Simulation summary

Compound	Symmetry	Case	Theory	Remark	Result
TiSnS2Se2	-	2D sheet	PBEsol	-	density of states within about 0.2 eV of the Fermi energy 0.160 states/eV per atom
β-Sn	I41/amd, no. 141	-	HSE06	-	density of states within about 0.2 eV of the Fermi energy 0.416 states/eV per atom; avg. Fermi velocity vF 14.22 10⁵ m/s
CuSn2Te3	Immm	+3.6% uniaxial strain along [100], other dimensions held	r2SCAN	-	density of states within about 0.2 eV of the Fermi energy 0.408 states/eV per atom; strain energy 8.482 meV per atom; tension-positive uniaxial stress 2.717 GPa
NiRu2Mo	P4/mmm, no. 123	-	PBEsol	-	density of states within about 0.2 eV of the Fermi energy 0.697 states/eV per atom; avg. Fermi velocity vF 4.446 10⁵ m/s
CuGaTe2	Pm	-	LDA	-	density of states within about 0.2 eV of the Fermi energy 0.053 states/eV per atom
NiPt2Co3Fe2	Pmm2, no. 25	-	r2SCAN	-	density of states within about 0.2 eV of the Fermi energy 0.650 states/eV per atom; spin polarization near EF -63.31 %; highest spin magnetic moment among all atomic sites 2.984 μB
Co2Ta	Fd-3m, no. 227	spin-polarized, FM	r2SCAN	-	density of states within about 0.2 eV of the Fermi energy 0.879 states/eV per atom; spin polarization near EF 14.88 %; highest spin magnetic moment among all atomic sites 1.601 μB
TiWMn	I4mm	+2% biaxial strain in the (110) plane, other dimensions held	SCAN	-	density of states within about 0.2 eV of the Fermi energy 0.422 states/eV per atom; avg. Fermi velocity vF 5.229 10⁵ m/s
Co5Ta4Ti	P4/mmm, no. 123	-	r2SCAN	-	density of states within about 0.2 eV of the Fermi energy 0.912 states/eV per atom
Ag3AuBa2Ge4	P-4m2, no. 115	under 3 GPa	LDA	-	density of states within about 0.2 eV of the Fermi energy 0.466 states/eV per atom
Pd5Si	C2/m, no. 12	-	PBEsol	-	density of states within about 0.2 eV of the Fermi energy 0.616 states/eV per atom
ZnRuMn2C	P4/mmm, no. 123	-	vdW-DF2	not the ground state	density of states within about 0.2 eV of the Fermi energy 0.632 states/eV per atom; spin polarization near EF -57.00 %; highest spin magnetic moment among all atomic sites 2.887 μB